Computed values

gas-phase abstraction Rh(acac)(cod) + CH3 → Rh(cyclo[CH2CH2CHCHCH2CHCHCH])(acac) + CH4, acac: acetylacetonate, cod: 1,5-cyclooctadiene by ωB97M-V//ωB97X-D3(BJ) (remark: this method missed its lab check on activation energies) -> activation enthalpy at 298 K relative to the separated reactants on the doublet surface 34.5 kJ mol⁻¹
gas-phase abstraction Ru(cymene)(tmm) + F → Ru(cyclo[C(CH(CH3)2)CHCHC(CH2)CHCH])(tmm) + HF, cymene: p-cymene, tmm: trimethylenemethane by PBE0-D3(BJ)//ωB97X-D3(BJ) (remark: the same calculation in ωB97M-V missed its lab check on activation energies) -> activation enthalpy at 298 K relative to the separated reactants on the doublet surface -162.1 kJ mol⁻¹
GeH$_{4}$ + SiF$_{2}$ → GeH$_{3}$SiHF$_{2}$ (insertion, gas phase) by PBE0-D3(BJ)//ωB97X-D3(BJ) (remark: the same calculation in ωB97M-V missed its lab check on activation energies) -> enthalpy barrier at 298 K with respect to the free reactants on the singlet potential energy surface 106.6 kJ mol⁻¹
the gas-phase protolysis NiCp2 + CH3SH → Ni(CH3S)Cp + CpH by PBE0-D3(BJ)//ωB97X-D3(BJ) (remark: the same calculation in ωB97M-V missed its lab check on activation energies; the saddle lies below the separated products) -> enthalpy barrier at 298 K with respect to the free reactants on the triplet potential energy surface 48.8 kJ mol⁻¹
homogeneous gas reaction in which Mo(C$_{6}$H$_{6}$)(CO)$_{2}$ oxidatively adds H$_{2}$O to afford MoH(C$_{6}$H$_{6}$)(OH)(CO)$_{2}$ by ωB97M-V//ωB97X-D3(BJ) (remark: this method missed its lab check on activation energies) -> enthalpy barrier at 298 K with respect to the free reactants on the singlet potential energy surface 40.3 kJ mol⁻¹
Sb(N(CH$_{3}$)$_{2}$)3 + NH$_{2}$ → Sb(CH$_{3}$NCH$_{2}$)(N(CH$_{3}$)$_{2}$)2 + NH$_{3}$ (gas-phase abstraction) by PW6B95-D3(BJ)//ωB97X-D3(BJ) (remark: the same calculation in ωB97M-V missed its lab check on activation energies) -> activation enthalpy at 298 K relative to the separated reactants on the doublet surface -2.7 kJ mol⁻¹
protolytic elimination of H$_{2}$ from SiH$_{2}$Cl$_{2}$ + CH$_{3}$C(O)OH to form SiHCl$_{2}$OC(CH$_{3}$)(O) in the gas phase by PBE0-D3(BJ)//ωB97X-D3(BJ) (remark: the same calculation in ωB97M-V missed its lab check on activation energies) -> enthalpy barrier at 298 K with respect to the free reactants on the singlet potential energy surface 60.6 kJ mol⁻¹
gas-phase oxidative addition CuCp + H2O → CuHCp(OH) by PW6B95-D3(BJ)//ωB97X-D3(BJ) (remark: the same calculation in ωB97M-V missed its lab check on activation energies) -> enthalpy barrier at 298 K with respect to the free reactants on the singlet potential energy surface 86.3 kJ mol⁻¹
the gas-phase protolysis Ru(MeCp)2 + HI → Ru(MeCp)I + MeCpH, MeCpH: 1-methylcyclopentadiene by r2SCAN-D4//ωB97X-D3(BJ) (remark: the same calculation in ωB97M-V missed its lab check on activation energies; the saddle lies below the separated products) -> enthalpy barrier at 298 K with respect to the free reactants on the singlet potential energy surface 85.5 kJ mol⁻¹
gas-phase protolysis WHCp2Cl + HCl → WCp2Cl2 + H2 by r2SCAN-D4//ωB97X-D3(BJ) (remark: the same calculation in ωB97M-V missed its lab check on activation energies) -> enthalpy barrier at 298 K with respect to the free reactants on the singlet potential energy surface 131.4 kJ mol⁻¹
protolytic elimination of HCl from GeH$_{2}$Cl$_{2}$ + H$_{2}$ to form GeH$_{3}$Cl in the gas phase by ωB97M-V//ωB97X-D3(BJ) (remark: this method missed its lab check on activation energies) -> enthalpy barrier at 298 K with respect to the free reactants on the singlet potential energy surface 206.0 kJ mol⁻¹
gas-phase protolysis Rh(EtCp)(cod) + HCl → Rh(cod)Cl + EtCpH, EtCpH: 1-ethylcyclopentadiene, cod: 1,5-cyclooctadiene by PW6B95-D3(BJ)//ωB97X-D3(BJ) (remark: the same calculation in ωB97M-V missed its lab check on activation energies; the saddle lies below the separated products) -> enthalpy barrier at 298 K with respect to the free reactants on the singlet potential energy surface 62.2 kJ mol⁻¹
homogeneous gas reaction in which Pt(CH$_{3}$)$_{2}$ oxidatively adds PH$_{3}$ to afford PtH(CH$_{3}$)$_{2}$(PH$_{2}$) by r2SCAN-D4//ωB97X-D3(BJ) (remark: the same calculation in ωB97M-V missed its lab check on activation energies; a lower saddle may exist; strong spin-orbit coupling is left out) -> enthalpy barrier at 298 K with respect to the free reactants on the triplet potential energy surface 88.8 kJ mol⁻¹
protolytic elimination of HCl from Sn(CH$_{3}$O)Cl$_{3}$ + CH$_{3}$OH to form Sn(CH$_{3}$O)$_{2}$Cl$_{2}$ in the gas phase by PBE0-D3(BJ)//ωB97X-D3(BJ) (remark: the same calculation in ωB97M-V missed its lab check on activation energies; the saddle lies below the separated products) -> enthalpy barrier at 298 K with respect to the free reactants on the singlet potential energy surface 36.2 kJ mol⁻¹
gas-phase addition reaction of RuOF$_{4}$ with N$_{2}$H$_{4}$ giving Ru(NH$_{2}$NH)(OH)F$_{4}$ by r2SCAN-D4//ωB97X-D3(BJ) (remark: not checked against measurements; spin-contaminated) -> enthalpy barrier at 298 K with respect to the free reactants on the singlet potential energy surface 16.0 kJ mol⁻¹
the gas-phase protolysis WHCp2I + HI → WCp2I2 + H2 by PBE0-D3(BJ)//ωB97X-D3(BJ) (remark: the same calculation in ωB97M-V missed its lab check on activation energies) -> enthalpy barrier at 298 K with respect to the free reactants on the singlet potential energy surface 109.3 kJ mol⁻¹
gas-phase ligand exchange Rh(Me-amd)(CO)2 + Zn(C2H5)2 → Rh(C2H5)(CO)2 + Zn(Me-amd)(C2H5), Me-amd: N,N'-dimethylacetamidinate by PBE0-D3(BJ)//ωB97X-D3(BJ) (remark: not checked against measurements; the saddle lies below the separated products) -> enthalpy barrier at 298 K with respect to the free reactants on the singlet potential energy surface -3.2 kJ mol⁻¹
Cl + Zn(CH$_{3}$)$_{2}$ → HCl + Zn(CH$_{2}$)(CH$_{3}$) (abstraction, gas phase) by r2SCAN-D4//ωB97X-D3(BJ) (remark: the same calculation in ωB97M-V missed its lab check on activation energies; the saddle lies below the separated products) -> activation enthalpy at 298 K relative to the separated reactants on the doublet surface -55.3 kJ mol⁻¹
protolytic elimination of HCl from InHCl$_{2}$ + H$_{2}$ to form InH$_{2}$Cl in the gas phase by PBE0-D3(BJ)//ωB97X-D3(BJ) (remark: the same calculation in ωB97M-V missed its lab check on activation energies) -> enthalpy barrier at 298 K with respect to the free reactants on the singlet potential energy surface 111.2 kJ mol⁻¹
protolytic elimination of C$_{2}$H$_{6}$ from Ga(C$_{2}$H$_{5}$)$_{2}$F + HF to form Ga(C$_{2}$H$_{5}$)F$_{2}$ in the gas phase by ωB97M-V//ωB97X-D3(BJ) (remark: this method missed its lab check on activation energies) -> enthalpy barrier at 298 K with respect to the free reactants on the singlet potential energy surface 23.6 kJ mol⁻¹
protolytic elimination of HCl from ZrCl$_{4}$ + PH$_{3}$ to form Zr(PH$_{2}$)Cl$_{3}$ in the gas phase by PBE0-D3(BJ)//ωB97X-D3(BJ) (remark: the same calculation in ωB97M-V missed its lab check on activation energies; the saddle lies below the separated products) -> enthalpy barrier at 298 K with respect to the free reactants on the singlet potential energy surface 126.1 kJ mol⁻¹
bimolecular gas-phase exchange TaHCl$_{4}$ + SiH$_{4}$ → TaH$_{2}$Cl$_{3}$ + SiH$_{3}$Cl by ωB97M-V//ωB97X-D3(BJ) (remark: not checked against measurements) -> enthalpy barrier at 298 K with respect to the free reactants on the singlet potential energy surface 85.0 kJ mol⁻¹
gas-phase reaction MoH2Cp2 + Si(OOH)(OSiH3)3 → MoH(OOSi(OSiH3)3)Cp2 + H2, second reactant: a molecular model of a hydroperoxide; surface modeled: silica by PW6B95-D3(BJ)//ωB97X-D3(BJ) (remark: not checked against measurements; another of the model's groups binds in the highest saddle, which may lie too low) -> enthalpy barrier at 298 K with respect to the free reactants on the singlet potential energy surface 111.2 kJ mol⁻¹
the gas-phase ligand exchange MoHCp(CO)3 + AlCl3 → MoCpCl(CO)3 + AlHCl2 by r2SCAN-D4//ωB97X-D3(BJ) (remark: not checked against measurements; the saddle lies below the separated products) -> enthalpy barrier at 298 K with respect to the free reactants on the singlet potential energy surface 72.8 kJ mol⁻¹
bimolecular gas-phase exchange SiH$_{2}$I$_{2}$ + AlI$_{3}$ → SiHI$_{3}$ + AlHI$_{2}$ by r2SCAN-D4//ωB97X-D3(BJ) (remark: not checked against measurements; the saddle lies below the separated products) -> enthalpy barrier at 298 K with respect to the free reactants on the singlet potential energy surface 63.7 kJ mol⁻¹
the gas-phase insertion SiCl(CH3)3 + SiF2 → CH3SiCl(CH3)SiF2CH3 by PW6B95-D3(BJ)//ωB97X-D3(BJ) (remark: the same calculation in ωB97M-V missed its lab check on activation energies) -> enthalpy barrier at 298 K with respect to the free reactants on the singlet potential energy surface 134.2 kJ mol⁻¹
gas-phase addition reaction of OsO$_{4}$ with N$_{2}$H$_{4}$ giving OsO$_{3}$(NH$_{2}$NH)(OH) by ωB97M-V//ωB97X-D3(BJ) (remark: not checked against measurements; part of the path wasn't followed, so the barrier may be higher) -> enthalpy barrier at 298 K with respect to the free reactants on the singlet potential energy surface 106.7 kJ mol⁻¹
gas-phase protolysis ScCp2Cl + CH3OH → Sc(CH3O)CpCl + CpH by r2SCAN-D4//ωB97X-D3(BJ) (remark: the same calculation in ωB97M-V missed its lab check on activation energies; the saddle lies below the separated products) -> enthalpy barrier at 298 K with respect to the free reactants on the singlet potential energy surface 3.8 kJ mol⁻¹
gas-phase conversion of MoOF$_{4}$ to MoO(SiHCl$_{2}$)F$_{3}$ via silylation by SiH$_{2}$Cl$_{2}$ with release of HF by r2SCAN-D4//ωB97X-D3(BJ) (ωB97X-V for some structures) (remark: not checked against measurements) -> enthalpy barrier at 298 K with respect to the free reactants on the singlet potential energy surface 180.7 kJ mol⁻¹
protolytic cleavage of a ligand from RhCl(CO)$_{2}$ by CH$_{3}$C(O)OH yielding Rh(CH$_{3}$C(O)O)(CO)$_{2}$ and HCl in the gas phase by PBE0-D3(BJ)//ωB97X-D3(BJ) (remark: the same calculation in ωB97M-V missed its lab check on activation energies) -> enthalpy barrier at 298 K with respect to the free reactants on the singlet potential energy surface -21.8 kJ mol⁻¹
the gas-phase ligand exchange SnH2Cl2 + SiH4 → SnH3Cl + SiH3Cl by ωB97M-V//ωB97X-D3(BJ) (remark: not checked against measurements) -> enthalpy barrier at 298 K with respect to the free reactants on the singlet potential energy surface 134.5 kJ mol⁻¹
the gas-phase protolysis Ta(CH3)(OH)2Cl2 + H2O → Ta(OH)3Cl2 + CH4 by ωB97M-V//ωB97X-D3(BJ) (remark: this method missed its lab check on activation energies) -> enthalpy barrier at 298 K with respect to the free reactants on the singlet potential energy surface 15.6 kJ mol⁻¹